Simulation summary

r2SCAN+SOC run on Ba2Pd2TeSe in C2/m (remark: doubtful: it includes the strain energy of another functional's geometry) finished: energy of formation = -1.38 eV/atom
MS1 run on MgN4Si2Zn in I-4, #82 finished: energy of formation = -0.99 eV/atom
DFT-HSE06 run on Ge2TiV2W in P4mm, #99 finished: energy of formation = -0.41 eV/atom
DFT-PBEsol run on Al6IrSi2 in P-62m, #189 finished: energy of formation = -0.29 eV/atom
WC run on Ba3Hf2O7 in I4/mmm, #139 finished: energy of formation = -3.50 eV/atom
r2SCAN+SOC run on Na3Ir3Se5S in Cm finished: energy of formation = -0.74 eV/atom
DFT-HSE06 run on BiTaO4 (bismuth tantalate) in Cm, #8 finished: energy of formation = -2.19 eV/atom
DFT-HSE06 run on Cu2YZr in Fm-3m, #225 (remark: doubtful) finished: energy of formation = -0.08 eV/atom
DFT-PBEsol run on Cd2S3Se3Zn4 in P3m1, #156 finished: energy of formation = -0.65 eV/atom
DFT-r2SCAN run on CoHfRuSi in F-43m, #216 finished: energy of formation = -0.62 eV/atom
mBEEF run on Ag2In2Se5TeZn2 in P1, #1 (remark: doubtful: it includes the strain energy of another functional's geometry) finished: energy of formation = -0.51 eV/atom
DFT-r2SCAN run on Ge2BiNbO6 in R3 (remark: doubtful: it includes the strain energy of another functional's geometry) finished: energy of formation = -1.66 eV/atom
MS0 run on Li4Sr3SnSiN6 in Cm finished: energy of formation = -0.73 eV/atom
SevenNet-l3i5+D3(BJ) (machine-learned potential) run on AlAs3In4Sb2 in Cm, #8 finished: energy of formation = -0.15 eV/atom
DFT (LDA) run on CuRhScZn in F-43m, #216 finished: energy of formation = -0.49 eV/atom
BEEF-vdW run on CuTa2V3 in R-3m, #166 finished: energy of formation = 0.01 eV/atom
SOGGA run on MgGa2Te4 in P-42m finished: energy of formation = -0.37 eV/atom
DFT-HSE06 run on KNaO4Se in I-4, #82 finished: energy of formation = -1.42 eV/atom
DFT-r2SCAN run on S2SeSr3 in P-3m1, #164 finished: energy of formation = -2.45 eV/atom
DFT-PBEsol run on CsCl-type strontium telluride in Pm-3m, #221 finished: energy of formation = -1.53 eV/atom
DFT-HSE06 run on VWNbRu in F-43m (remark: doubtful: it includes the strain energy of another functional's geometry) finished: energy of formation = -0.14 eV/atom
MACE-MPA-0 (machine-learned potential) run on Al2AuZn3 in R-3m finished: energy of formation = 0.03 eV/atom
DFT-PBEsol run on CuTiZr4 in P4/mmm, #123 finished: energy of formation = -0.03 eV/atom
RPA@r2SCAN run on W3Ru in Immm finished: energy of formation = 0.16 eV/atom